* anatase TiO2 (space group I41/amd), Bi on Ti's site, net spin 0 μB at charge +1 and 1 μB at charge 0: HISS (remark: one charge is never the lowest (negative U); such values missed their lab check) reorganization energy in charge state +1, from the optimized geometry of charge state 0 1.18 eV, electron–phonon coupling strength (Huang–Rhys factor) in charge state +1, from the geometry of charge state 0 17, effective mode energy in charge state +1, one-dimensional +1/0 configuration coordinate 63 meV, reorganization energy in charge state 0, from the optimized geometry of charge state +1 1.10 eV, electron–phonon coupling strength (Huang–Rhys factor) in charge state 0, from the geometry of charge state +1 17, effective mode energy in charge state 0, one-dimensional +1/0 configuration coordinate 57 meV
* HZO (space group Pc), nearest-neighbor La_{Zr}–F_{O} pair, polar orthorhombic phase, Hf and Zr in alternate (001) planes, charge 0, on the O site with 2 Zr at 2.04 to 2.16 Å and 1 Hf at 2.13 Å, atom: F with 1 Hf at 2.11 Å, 1 Zr at 2.21 Å, 1 La at 2.27 Å and 4 O at 2.33 to 2.70 Å, part of the defect: r2SCAN ΔSCF (remark: such values missed their lab check, which had only other elements) F 1s binding energy minus that of fluorine substituting for oxygen in charge state +1 -0.06 eV, F 1s BE shift due to initial-state effects, relative to the F-on-O defect at q = +1 -0.12 eV, final-state contribution to the F 1s core-level shift relative to F on the O site in charge state +1 0.06 eV
* Pd ad-cluster of 2 atoms on Pt(111), minimum-energy configuration found, non-reacted with the surface: RPBE (remark: the same calculation in r2SCAN+rVV10 missed its lab check) binding energy per atom relative to isolated adatoms (positive = bound) 0.04 eV, ΔE for detaching one adatom to infinite separation on the surface 0.08 eV, cluster binding energy per atom with respect to atoms in vacuum (> 0 if bound) 2.72 eV
* amorphous In-Ga-Zn oxide (In:Ga:Zn = 2:3:1), 13 non-hydroxyl O atoms (those within 4 Å of the defect) at interstitial H (charge +1; as a hydroxyl; nearest metals Ga at 2.6 Å, Ga at 2.6 Å, In at 2.7 Å, Zn at 2.8 Å and Ga at 2.8 Å): r2SCAN (remark: not checked against measurements; a learned potential made the glass; includes a lasting rearrangement of the glass; without the cell's charged background, about 0.2 eV higher per unit of positive charge) mean initial-state ΔEB(O 1s) relative to the same atoms with no defect 0.06 eV
* monoclinic zirconium oxide, nearest-neighbor Sr_{Zr}–Si_{Zr} pair, charge -1, spin 1/2, about C1 symmetry, nucleus: Sr with 8 O at 2.27 to 3.05 Å, part of the defect, 4.59 Å from the atom with the most spin: HSE06 (remark: this charge is never the stable one; the isotropic part lacks core polarization) a_iso(⁸⁷Sr) -2.99 MHz, axial part (A∥ − A_iso)/2 of the ⁸⁷Sr hyperfine interaction -1.36 MHz
* hydroxylated monoclinic HfO2(001), with 7.6 bridging OH per nm², surface Hf atom (bonded to 6 O, and to O of the adsorbate; 1.2 Å below the adsorbate-free surface's top heavy atom) beside intact adsorbed N2O, coverage 0.95 per nm²: r2SCAN on r2SCAN+rVV10 geometries Q_Bader of Hf (ground state) 2.62 e, Bader charge on Hf in the core-hole state, including the charge of the hole 2.77 e
* tantalum diboride (space group P6/mmm), interstitial Ti (Ti_{i}) diffusion: RPBE on r2SCAN geometries (remark: not checked against measurements) migration barrier within the (001) plane 1.83 eV, 3D migration barrier 1.92 eV, transition-state solution energy of Ti, highest saddle, vs. elemental bulk Ti 10.67 eV, relative energy of the true interstitial configuration, referenced to the most stable configuration with the atom on a host site 0.44 eV, interstitial migration energy Em along a path that never takes a substitutional site 1.48 eV
* amorphous In-Ga-Zn-O (In:Ga:Zn = 2:1:3), In atom (neighbours O at 1.98, 2.05 and 2.06 Å; nearest metal Ga at 3.29 Å; 2.38 Å from the defect) at an O vacancy (charge +2; the missing O was bonded to 2 In and 2 Zn; nearest metals In at 2.4 Å, In at 2.4 Å, Zn at 2.6 Å, Zn at 3.4 Å and Zn at 3.5 Å): LAK ΔSCF on r2SCAN geometries (remark: not checked against measurements; a learned potential made the glass; without the cell's charged background, about 0.2 eV higher per unit of positive charge) EB(In 3d) − ⟨EB(In 3d, defect-free film)⟩ 1.20 eV
* aqueous-phase Si–H bond scission in SiH3-H by water (aided by NH3), microsolvated by 3 extra waters, 1 mol/L etchant, associative route: ωB97M-V/SMD//B3LYP-D4 (remark: this method missed its lab check; the change with temperature is unreliable; rough, as its top isn't a saddle) ΔG‡(80 °C, largest rise from reactants or any earlier minimum) 102.4 kJ/mol, log10 of the Eyring rate constant per bond (s⁻¹) at 80 °C and 1 M etchant -2.3
* 4H-SiC (space group P63mc), B on C's site next to Be on Si's site, 4H polytype, charge -2, spin 1/2, on the hexagonal site of Si and the quasi-cubic site of C, about Cs symmetry, nucleus: C with 3 Si at 1.84 to 1.85 Å and 1 Be at 1.85 Å, 3.11 Å from the atom with the most spin, mean of 2 alike: r2SCAN on HSE06 geometries net spin within the atom's Voronoi cell 0.037 electrons
* adsorbed OH on a bare monoclinic WO3 (001) surface, molecular adsorption, coverage 0.92 nm⁻²: r2SCAN+rVV10 shortest bond from adsorbate O to surface W 2.19 Å, minimum H···O distance of the O–H···O hydrogen bonds donated by the adsorbate 1.89 Å, largest Δd(O-H) on adsorption 0.015 Å
* amorphous Ga-Zn oxide (Ga:Zn = 2:1), O atom (bonded to 3 Ga; 2.53 Å from the defect) at interstitial H (charge -1; as a hydroxyl; nearest metals Ga at 2.4 Å, Ga at 2.4 Å, Ga at 2.7 Å, Zn at 2.8 Å and Ga at 3.1 Å): LAK on r2SCAN geometries (remark: such values missed their lab check; a learned potential made the glass; metals trap two of the electrons; includes a lasting rearrangement of the glass) ¹⁷O quadrupole coupling constant (C_Q) 5.40 MHz
* wurtzite aluminum nitride, nearest-neighbor Li_{Al}–Ga_{Al} pair, charge -1, spin 1/2, about Cs symmetry, nucleus: N with 2 Al at 1.88 Å, 1 Ga at 1.93 Å and 1 Li at 2.36 Å, with the most spin: HSE06 nitrogen-14 hyperfine interaction tensor eigenvalue closest to zero -10.2 MHz, principal component of A(¹⁴N) with the second-largest magnitude -10.7 MHz, A(¹⁴N) principal value (largest in magnitude) 95.1 MHz, core spin-polarisation contribution to the ¹⁴N Fermi contact term -35.0 MHz
* the aqueous conversion of [Ce(C9H6NO)(H2O)6]²⁺ (square antiprismatic, doublet, ligand bound by 1 phenolic O and 1 ring N) to [Ce(C9H6NO)(H2O)8]²⁺ (tricapped trigonal prismatic, doublet, ligand bound by 1 phenolic O), balanced by liquid water; ligand, in any protonation state: 8-hydroxyquinolinate: ωB97M-V/SMD//B3LYP-D4 with no outer waters (remark: not checked against measurements) change in standard Gibbs free energy at 25 °C 22.6 kJ/mol
* rhodium silicide (space group Pnma), interstitial C (C_{i}) diffusion, parallel to [100], where diffusion is fastest, CH4 and H2 partial pressures of 1 bar each, dilute-solution approximation, ignoring compound formation: r2SCAN + harmonic transition-state theory (remark: not checked against measurements) log₁₀ of the permeability Φ (atoms m⁻¹ s⁻¹) at 100 °C -45.0, log₁₀ of the permeability Φ (atoms m⁻¹ s⁻¹) at 400 °C -12.5, log₁₀ of the permeability Φ (atoms m⁻¹ s⁻¹) at 800 °C 2.7
* short-circuited MoN/wz-Al0.86B0.14N/MoN heterostructure (N-terminated electrodes, all layers (0001)-oriented), 8 cation monolayers, ordered supercell with zigzag chains of the less abundant cation, NiAs-type MoN strained to match the film in-plane, atomically abrupt single-domain model, layers indexed from the P-tail interface: r2SCAN+rVV10 (remark: not checked against measurements; the electrode is strained by up to 6.4%; an electrode reconstructed) out-of-plane polar displacement of cations relative to anions in cation layer 1 0.40 Å, out-of-plane polar displacement of cations relative to anions in cation layer 2 0.51 Å, out-of-plane polar displacement of cations relative to anions in cation layer 3 0.53 Å, out-of-plane polar displacement of cations relative to anions in cation layer 4 0.53 Å, out-of-plane polar displacement of cations relative to anions in cation layer 5 0.53 Å, out-of-plane polar displacement of cations relative to anions in cation layer 6 0.54 Å
* freestanding (001)-oriented Hf0.5Zr0.5O2 thin film 6 cation layers thick, cut from the ferroelectric orthorhombic Pca2_1 phase, c polar axis, Hf and Zr ordered in alternate planes, 1×2 lateral cell, 2 pairs of OH⁻ (positive face) and H⁺ (negative face), 2 Ga at Hf sites plus 1 O vacancy per 53 Å² cell, dopants in the surface cation layer of the positive face: r2SCAN+rVV10 (remark: not checked against measurements) solution energy per Ga, taking up β-Ga2O3 and giving off monoclinic HfO2 0.106 eV per Ga
* a-In-Zn-O (cation ratio In:Zn = 1:3), O atom (bonded to 2 In and 2 Zn; 3.31 Å from the defect) at an O vacancy holding two H (charge +2; as one H on metal and a hydroxyl; the missing O was bonded to 3 In and 1 Zn; nearest metals Zn at 1.7 Å, In at 2.0 Å, In at 2.6 Å, In at 3.0 Å and In at 3.6 Å): LAK on r2SCAN geometries (remark: such values missed their lab check; a learned potential made the glass; the sign means little, as η is near 1) ¹⁷O quadrupole coupling constant (C_Q) -2.29 MHz
* alpha-cristobalite SiO2 (101) surface carrying 4.9 × 10¹⁴ single silanols/cm², loss peak (mostly the O-H stretch of OH bonded to Si) in the infrared difference spectrum (after less before, reacting groups only, field normal to the surface, 20 cm-1 line width) of the step O-SiMe3* + AlCl3 → O-AlCl2* + SiMe3Cl (earlier: SiMe3(NMe2) binds at O-H and loses NMe2 as HNMe2), cell area 1.6 nm²: r2SCAN+rVV10 (remark: such values missed their lab check in r2SCAN+rVV10; the product may have lower forms) band position (harmonic approximation) 3782 cm-1
* bare InP(110), reaction H2S → SH* + H* (dissociative adsorption), 1.47 nm² cell: ωB97M-V//r2SCAN+rVV10 (remark: not checked against measurements) adsorption energy before reaction, E(adsorbed) − E(separated) -0.79 eV, reaction energy from separated reactants to product -1.17 eV
* second intermediate in the aqueous cleavage of the Ti-N bond of Ti(OH)3-NHTi(OH)3 (a cluster model of the oxidised surface of a nitride of Ti) by H2PO4⁻, 3 further explicit waters, etchant at 1 mol/L, a path on which the metal first binds the new group; at this point: with the bond whole and a new group other than water on the metal: B3LYP-D4/C-PCM Ti-N bond distance (bond to the leaving group) 2.089 Å
* Ge impurity at the (21-31) twin boundary of hcp Ru, replacing Ru at the most compressed boundary site, coverage of one solute atom per 0.93 nm²: r2SCAN (remark: this method missed its lab check) segregation energy relative to a substitutional site in bulk Ru (negative = favorable segregation) -0.21 eV
* reactant complex (RC) of the protolysis Sn(CH3)2F2(g) + HF(g) → Sn(CH3)F3(g) + CH4(g), in the singlet electronic state: PW6B95-D3(BJ)//ωB97X-D3(BJ) (remark: not checked against measurements) 298 K enthalpy referenced to the isolated reactants -37.0 kJ/mol
* scandium trialuminide (space group Pm-3m), molybdenum atoms randomly occupying scandium lattice sites, 2.9 defects per 100 lattice sites, i.e. 12% of the Sc sublattice: PBEsol g(EF), electronic density of states per atom at the Fermi level 0.36 states/(eV atom)
* Sn_Ga defect near the interface between amorphous Al2O3 and the amorphous InGa3Zn2O8 beneath it, 0.7 Å into the amorphous InGa3Zn2O8 from interface 1, at a site bonded to 4 O, Fermi level at the VBM of amorphous InGa3Zn2O8, against grey Sn and α-Ga: HISS (remark: one site in one model; a hybrid's energy for a metal is a doubtful reference; not checked against measurements) defect formation energy E_f for q = +1 -1.80 eV, defect formation energy E_f for q = 0 2.23 eV
* InMe3 adsorbed on bare IrO2(110), coverage 0.83 per nm², reacted: split into InCH3 (on Ir and O), CH3 (on O) and CH3 (on Ir), 2 In-C bonds opened: r2SCAN+rVV10 (remark: distant slab atoms move, so it may depend on the cell's size; the thin slab distorts) nonlocal correlation contribution to the adsorption energy (dispersion) -0.58 eV
* reactant complex of the gas-phase abstraction Ru(CH2CHCHCH2)(PhEt) + NH2 → Ru(cyclo[C(CHCH3)CHCHCHCHCH])(CH2CHCHCH2) + NH3, doublet; PhEt: ethylbenzene: PBE0-D3(BJ)//ωB97X-D3(BJ) (remark: not checked against measurements) 298 K enthalpy referenced to the isolated reactants -18.7 kJ/mol
* gaseous CuCp(CNMe), name: (cyclopentadienyl)(methyl isocyanide)copper: G0W0@ωB97X-D3(BJ)//ωB97X-D3(BJ) (remark: not checked against measurements) negative of the energy of occupied level 13 relative to vacuum, counted from the highest, degenerate levels grouped 19.1 eV, negative of the energy of occupied level 14 relative to vacuum, counted from the highest, degenerate levels grouped 21.5 eV, negative of the energy of occupied level 15 relative to vacuum, counted from the highest, degenerate levels grouped 25.5 eV, negative of the energy of occupied level 16 relative to vacuum, counted from the highest, degenerate levels grouped 25.9 eV, negative of the energy of occupied level 17 relative to vacuum, counted from the highest, degenerate levels grouped 30.5 eV
* CoCp2 adsorbed on amorphous Al2O3 with 7.2 F per nm², molecular adsorption, coverage 0.90 nm⁻²: rev-vdW-DF2//r2SCAN+rVV10 (remark: not checked against measurements; one small patch, and a learned potential made the glass; the surface is metastable, as it has a lower form) Ead (negative values indicate attraction to the surface) -1.23 eV
* amorphous Ga-Zn oxide (Ga:Zn = 5:1), Zn atom (bonded to 5 O; 3.13 Å from the defect) at interstitial H (charge +1; as a hydroxyl; nearest metals Ga at 2.4 Å, Ga at 2.4 Å, Ga at 2.6 Å, Zn at 2.7 Å and Zn at 3.1 Å): r2SCAN (remark: not checked against measurements; a learned potential made the glass; without the cell's charged background, about 0.2 eV higher per unit of positive charge; with the core hole its sign may differ) Zn 1s BE shift (initial state only) vs. mean Zn BE of the defect-free film 0.18 eV, Zn 1s BE shift (initial state only, same atom, defective minus pristine) 0.28 eV
* gas-phase protolysis Pt(CH3)(cod)F + HF → Pt(cod)F2 + CH4, cod: 1,5-cyclooctadiene: transition-state theory with Eckart tunneling on r2SCAN-D4//ωB97X-D3(BJ) (remark: the same calculation in ωB97M-V missed its lab check on rates) log₁₀ of the rate coefficient in cm³ molecule⁻¹ s⁻¹ at 100 °C in the high-pressure limit -27.6, log₁₀ of the rate coefficient in cm³ molecule⁻¹ s⁻¹ at 200 °C in the high-pressure limit -24.7, log₁₀ of the rate coefficient in cm³ molecule⁻¹ s⁻¹ at 300 °C in the high-pressure limit -22.8, log₁₀ of the rate coefficient in cm³ molecule⁻¹ s⁻¹ at 400 °C in the high-pressure limit -21.4
* a-In2O3, O atom (bonded to 4 In; 3.50 Å from the defect) (the lower in coupling of 2 such) at an O vacancy (charge +2; the missing O was bonded to 3 In; nearest metals In at 2.2 Å, In at 2.3 Å, In at 2.4 Å, In at 3.1 Å and In at 3.2 Å): r2SCAN (remark: such values missed their lab check; a learned potential made the glass) ¹⁷O quadrupole coupling constant (C_Q) -2.87 MHz, electric field gradient asymmetry parameter 0.32